First-principles data

## Y₂TaNbO₈ in C2
r2SCAN meta-GGA results
ΔEf: -3.56 eV/atom

## ZrNb₂Te₆ in C2/m, sheet, 1 layer
optB86b-vdW results
remark: doubtful: it includes the strain energy of another functional's geometry
ΔEf: -0.45 eV/atom

## V₃Co₇ in C2/m
DFT-LDA results
remark: doubtful: it includes the strain energy of another functional's geometry
ΔEf: -0.24 eV/atom

## Ca₄GeTe₅ in I4
TPSS results
ΔEf: -1.40 eV/atom

## La₄Al₂O in I4/mmm
r2SCAN meta-GGA results
ΔEf: -1.05 eV/atom

## TiPd₂In in P6₃/mmc
HSE06 hybrid DFT results
remark: doubtful: it includes the strain energy of another functional's geometry
ΔEf: -0.67 eV/atom

## SnGeSSe₃ in P2₁/m, sheet, 1 layer
DFT-LDA results
ΔEf: -0.22 eV/atom

## Mg₂Cd₂Zn₄Te₃Se₅ in Pm
HSE06 hybrid DFT results
ΔEf: -0.82 eV/atom

## Zr₂TaS₅Te in Cm
r²SCAN+D3(BJ) results
ΔEf: -1.49 eV/atom

## ZnOsF6 in P3
GGA-PBEsol results
ΔEf: -1.79 eV/atom

## Y₃MoO₆ in R-3
LAK results
remark: doubtful: it includes the strain energy of another functional's geometry
ΔEf: -3.45 eV/atom

## Sc₂CuSe in Cmcm
PET-OMAD-S (machine-learned potential) results
ΔEf: -0.96 eV/atom